First-principles data

According to r2SCAN+rVV10, the reaction O-H* + MoF6 → O-MoF5* + HF at a full inhibitor layer of ethanol (bound by EtOH + OH* → C2H5O* + H2O; 3.4 per nm²) on amorphous SiO₂ film surface with an areal OH density of 4.1/nm² (1.45 nm² cell) (remark: one patch of a glass that a learned potential made; the slab has a lower form) has a Bader charge of the reacting O atom at the transition state of -1.37 e, a Bader charge of the reacting H atom at the transition state of 0.70 e, a Bader charge of the reacting Mo atom at the transition state of 3.18 e and a Bader charge of the reacting F atom at the transition state of -0.69 e.